According to r²SCAN+rVV10, the band of the bend of CH bonded to two C and Mg (the 3rd highest in wavenumber of 4 such; 2 modes per cell) at the reacting site after the step O-SiMe3* + MgCp2 → O-Mg(C5H5)* + Si(C5H5)Me3 (earlier: SiMe3(NMe2) binds at O-H and loses NMe2 as HNMe2) on (101)-oriented alpha-cristobalite SiO₂ with 4.9 Q3 Si-OH surface sites per nm² (1.6 nm² cell) (remark: such values missed their lab check in r2SCAN+rVV10; the product may have lower forms) has a minimum harmonic wavenumber among the band's modes of 878 cm^-1 and a harmonic wavenumber of the highest mode in the band of 887 cm^-1.
At the r²SCAN+rVV10 level, the band of the Si-O stretch of OH bonded to Si (3 modes per cell) at the reacting site before the step O-H* + HfCl4 → O-HfCl3* + HCl on β-Si3N4(0001) with 6.0 OH and 6.0 NH per nm² (1.5 nm² cell) (remark: such values missed their lab check in r2SCAN+rVV10) shows a minimum harmonic wavenumber among the band's modes of 890 cm^-1, a harmonic wavenumber of the highest mode in the band of 926 cm^-1, a harmonic wavenumber ν̃ probed by a surface-normal electric field of 919 cm^-1 and a harmonic IR band position for light polarized parallel to the surface of 908 cm^-1.